Simulation summary

compound, system, method, remark, energy of mixing from SnSiS2Se2 and SnSiS2Te2 as such sheets [meV/atom]
Sn₂Si₂S₄Te₃Se, 2D form, vdW-DF-C09, doubtful: it includes the strain energy of another functional's geometry, -2.897